{"formula": "bare Cu(111) surface", "case": "reaction HfCl4 → HfCl3* + Cl* at a full inhibitor layer of diethyl sulfide (bound by Et2S → C4H9S* + ½ H2; 2.7 per nm²), less one molecule per cell,, 1.48 nm² cell, gas at 10 Pa", "xc": "transition-state theory on rev-vdW-DF2//r²SCAN+rVV10", "remark": "not checked against measurements; the inhibitors move aside, over an unknown barrier; the product can fall back, so it assumes a further step that takes 1 s; with estimated vibrations", "log10(r_net / s⁻¹) per site at 150 °C, competing reactions neglected": -1.8, "log10(r_net / s⁻¹) per site at 250 °C, competing reactions neglected": -3.6, "log10(r_net / s⁻¹) per site at 350 °C, competing reactions neglected": -5.0}
{"formula": "alpha-tin(II) oxide", "sg": "P4/nmm", "case": "Pd_i, with the pure elements as reservoirs", "xc": "HSE06", "remark": "an unsure finite-size correction; a lower state may be missing; a hybrid suits this metal reservoir poorly; not checked against measurements", "defect formation energy at mid-gap [eV]": 1.10, "q minimizing the formation energy E_f(q) at E_F = E_g/2 above the VBM [e]": 0.00, "formation energy E_f of the defect with charge 0 for a Fermi level at the top of the valence band [eV]": 1.10}
{"formula": "amorphous-phase InGaZnO4", "case": "In atom (bonded to 6 O; to 5 O without the defect; 3.36 Å from the defect) at an O vacancy (charge +2; the missing O was bonded to 1 In, 1 Ga and 1 Zn; nearest metals Zn at 2.0 Å, Ga at 2.3 Å, In at 2.5 Å, Ga at 3.1 Å and Ga at 3.3 Å)", "xc": "r2SCAN", "remark": "not checked against measurements; a learned potential made the glass; without the cell's charged background, about 0.2 eV higher per unit of positive charge; with the core hole its sign may differ", "ΔE_B(In 1s, initial state) with respect to the pristine-film In average [eV]": -0.33, "In 1s BE shift (initial state only, same atom, defective minus pristine) [eV]": -0.06}
{"formula": "formation of [Ru(CH3N5)(OH)(H2O)4]²⁺ from [Ru(H2O)6]³⁺ and CH2N5⁻ in aqueous solution with release of H2O", "case": "ligand, in any protonation state: 5-aminotetrazolate", "xc": "r²SCAN-D4/SMD//B3LYP-D4 with 12 explicit outer waters", "remark": "the same calculation in ωB97M-V/SMD missed its lab check; the method's mean absolute error on like measurements is 1.9 log units", "log10 of the complex formation constant at 25 °C": 14.3}